At the r2SCAN level, La3Ir2Ga3 in Cmcm shows an ω$_p$ of 3.23 eV, a root-mean-square Fermi velocity of 3.61 ×10⁵ m/s, a product of resistivity and mean free path of 17.9 ×10⁻¹⁶ Ω m², a min. plasma freq. of 2.83 eV, a largest principal value of ω$_p$ of 3.90 eV and a product of resistivity and electron mean free path along the most favourable axis of 12.6 ×10⁻¹⁶ Ω m².
According to r2SCAN, orthorhombic Ca2ScAlSe5 in Cmc2_1, orthorhombic has a 3d orbital population per Sc atom (occupied states) of 1.6, a 3p orbital population per Al atom (occupied states) of 1.7, a 4p orbital population per Se atom (occupied states) of 5.0 and a band center ε_4p − E$_{VBM}$ of occupied Se states of -2.03 eV.